Ca5Si2N6 [C2/m], N on Si's site, site 4i at 0.35 0 0.93; DD-RSH-CAM (remark: further charges may be stable); transition level above valence band (+1/-1): 2.20 eV; transition level below conduction band (+1/-1): 2.16 eV; transition level above valence band (-1/-3): 2.99 eV; transition level below conduction band (-1/-3): 1.38 eV
brannerite-type MgV₂O₆, vanadium-on-Mg antisite defect; DD-RSH-CAM; transition level above valence band (+1/0): 3.06 eV; transition level below conduction band (+1/0): 2.32 eV
Si, Zn substitutional paired with interstitial Fe; r2SCAN; transition level above valence band (0/-1): 0.49 eV
orthorhombic Sr₂Si, Sr-site Li, 4c lattice site at (0.15, 0.25, 0.58) in reduced coordinates; HSE06; transition level above valence band (0/-1): 0.01 eV; transition level below conduction band (0/-1): 0.81 eV
monoclinic InAl₃N₄ [Cm, #8], interstitial H; HSE06; transition level above valence band (+1/-1): 2.64 eV; transition level below conduction band (+1/-1): 0.86 eV
monoclinic W₂SeS₃ [Pm, #6], S-on-W antisite defect, 1b site (0.49, 0.5, 1.0); r²SCAN+rVV10 with HSE06 band edges; transition level above valence band (0/-1): 0.77 eV; transition level below conduction band (0/-1): 0.77 eV; transition level above valence band (-1/-2): 1.25 eV; transition level below conduction band (-1/-2): 0.28 eV
orthorhombic Cu₂ZnGeSe₂S₂ [Pmn2₁, #31], Se-site N; HSE06; transition level above valence band (0/-1): 0.06 eV; transition level below conduction band (0/-1): 1.40 eV
InSbO4 [P21/c], interstitial Sb; r²SCAN with HSE06 band edges; transition level above valence band (+3/+2): 2.53 eV; transition level below conduction band (+3/+2): 0.21 eV; transition level above valence band (+2/+1): 2.64 eV; transition level below conduction band (+2/+1): 0.10 eV; transition level above valence band (+1/0): 2.71 eV; transition level below conduction band (+1/0): 0.02 eV
orthorhombic Mg₃WN₄ [Pmn2₁, #31], interstitial N; DD-RSH-CAM (remark: further charges may be stable); transition level above valence band (+3/+2): 0.23 eV; transition level below conduction band (+3/+2): 5.35 eV; transition level above valence band (+2/+1): 0.90 eV; transition level below conduction band (+2/+1): 4.67 eV; transition level above valence band (+1/0): 1.84 eV; transition level below conduction band (+1/0): 3.73 eV
Sr5V3O12F [P63/m], F on O's site, site 12i at 0.09 0.34 0.57; r²SCAN with HSE06 band edges (remark: further charges may be stable); transition level above valence band (+1/0): 3.75 eV; transition level below conduction band (+1/0): 1.91 eV
monoclinic AgSnO(AsO₄) [C2/c, #15], vacancy on the Sn sublattice; r²SCAN with HSE06 band edges; transition level above valence band (-1/-2): 0.41 eV; transition level below conduction band (-1/-2): 1.88 eV
orthorhombic Cd₄TeSe₃ [Pmm2, #25], vacancy on the Se sublattice, at (x, y, z) = (0, 0.26, 0.78), Wyckoff 2g; r²SCAN+rVV10 with HSE06 band edges (remark: further charges may be stable); transition level above valence band (+2/0): 0.78 eV; transition level below conduction band (+2/0): 0.50 eV
Zn4SeS3 [P-43m], Al on Zn's site; HSE06; transition level above valence band (+1/0): 3.03 eV; transition level below conduction band (+1/0): 0.03 eV
4H-SiC, Si-site vanadium paired with a vacancy on the Si sublattice; HSE06 (remark: V_Si–v_Si(+1) can rearrange into a lower defect; V_Si–v_Si(0) can rearrange into a lower defect; V_Si–v_Si can rearrange into a lower defect); transition level above valence band (+1/0): 0.11 eV; transition level below conduction band (+1/0): 3.03 eV
beta-Ga₂O₃, O-site C paired with O-site S; r2SCAN (remark: C_O–S_O(+4) may not be converged; the host may rearrange around C_O–S_O(+4)); transition level above valence band (+4/+2): 0.66 eV
orthorhombic Ti₃GeO₈ [C222, #21], interstitial H; HSE06 (remark: further charges may be stable); transition level above valence band (+1/0): 3.74 eV; transition level below conduction band (+1/0): 0.23 eV
monoclinic K₃PaSn₂S₆ [C2/m, #12], vacancy on the Sn sublattice; r²SCAN+rVV10 with HSE06 band edges; transition level above valence band (0/-2): 0.38 eV; transition level below conduction band (0/-2): 1.68 eV
monoclinic HfZrO₄ [Pc, #7], Hf-site La paired with a vacancy on the O sublattice, ordered mixed crystal; HSE06; transition level above valence band (+2/+1): 0.46 eV; transition level below conduction band (+2/+1): 5.12 eV; transition level above valence band (+1/0): 3.91 eV; transition level below conduction band (+1/0): 1.67 eV; transition level above valence band (0/-1): 4.52 eV; transition level below conduction band (0/-1): 1.06 eV
AlN, Al-site Hf paired with Al-site Si; PBE0 (remark: the host may rearrange around Hf_Al–Si_Al(-2)); transition level above valence band (-1/-2): 5.80 eV
tetragonal K₂SrP₄O₁₂ [I-4, #82], interstitial K; HSE06 (remark: further charges may be stable); transition level above valence band (+1/0): 6.92 eV; transition level below conduction band (+1/0): 0.73 eV
alpha-quartz SiO2 [P3221], C on Si's site next to N on O's site; PBE0; transition level above valence band (0/-1): 4.36 eV
AuGaS2 [Cc], interstitial Au; HSE06; transition level above valence band (+1/-1): 1.61 eV; transition level below conduction band (+1/-1): 0.53 eV
trigonal InGeO₃ [P-31m, #162], vacancy on the O sublattice; DD-RSH-CAM; transition level above valence band (+2/+1): 2.18 eV; transition level below conduction band (+2/+1): 1.90 eV; transition level above valence band (+1/0): 2.26 eV; transition level below conduction band (+1/0): 1.82 eV
cubic In₂O₃, In-site Ge paired with In-site Zn; r2SCAN; transition level above valence band (+1/0): 0.19 eV